First-principles data

* a-SiO<sub>2</sub> terminated by OH at an areal density of 4.1 nm⁻², band of the bend of OH bonded to Si (mixed with the Si-O stretch of OH bonded to Si; the higher in wavenumber of 2 such; 2 modes per cell) at the reacting site before the step O-H* + O-MoCl4* → (O)2MoCl3* + HCl (earlier: MoCl5 binds at O-H and loses Cl as HCl), simulation cell of 1.5 nm²: rev-vdW-DF2 (remark: not checked against measurements; one small patch, and a learned potential made the glass) integrated IR absorption intensity per cell, polarised along the surface normal 30 km/mol
* H-saturated Si(100)-2×1 (two H per dimer, one on each Si), band of the antisymmetric Mo-Cl stretch of Cl bonded to Mo (the higher in wavenumber of 2 such; one mode per cell) at the reacting site after the step Si-H* + MoCl5 → Si-MoCl4* + HCl, simulation cell of 1.2 nm²: PBEsol (remark: not checked against measurements; the product may have lower forms) integrated IR absorption intensity per cell, polarised along the surface normal 3.0 km/mol